{"formula": "ScIn3GaN5", "sg": "Imm2", "xc": "HSE06", "remark": "doubtful: it includes the strain energy of another functional's geometry", "E_f [eV/atom]": -0.4}